| compound | symmetry | theory | remark | top zone-centre optical mode [cm-1] |
|---|---|---|---|---|
| EuGeN2 | P3m1 | SevenNet-l3i5 (machine-learned potential) | doubtful: it relaxed to a cell whose proportions differ from the given one's by over 8%; without LO-TO splitting | 713 |
| AlGaPSb | Pmm2 | r2SCAN meta-GGA | without LO-TO splitting | 397 |